Computed values

| compound | case | method | remark | aluminum-27 A-tensor principal value closest to zero [MHz] | principal ²⁷Al hyperfine coupling of second-largest magnitude [MHz] | largest-magnitude principal value of the ²⁷Al hyperfine tensor [MHz] |
|---|---|---|---|---|---|---|
| corundum (aluminum(III) oxide) | defect pair of Ca at the Al position and Zr at the Al position, charge +2, spin 1, about C1 symmetry, nucleus: Al with 6 O at 1.80 to 2.19 Å, 2.19 Å from the atom with the most spin | HSE06 | the isotropic part lacks core polarization | -10.8 | -11.5 | -11.8 |
| wurtzite aluminium nitride | defect pair of Ga at the Al position and Y at the Al position, charge +1, spin 1/2, about C1 symmetry, nucleus: Al with 4 N at 1.85 to 1.95 Å, 1.95 Å from the atom with the most spin | HSE06 | the isotropic part lacks core polarization | -19.0 | -21.4 | -22.1 |
| h-boron nitride | defect pair of Al at the B position and a N antisite on the B site, at the measured lattice, charge -1, spin 1/2, about C1 symmetry, nucleus: Al with 3 N at 1.80 Å, part of the defect, 2.41 Å from the atom with the most spin | HSE06 | this charge is never the stable one; a lower, rearranged state exists; the isotropic part lacks core polarization | 375 | 377 | 464 |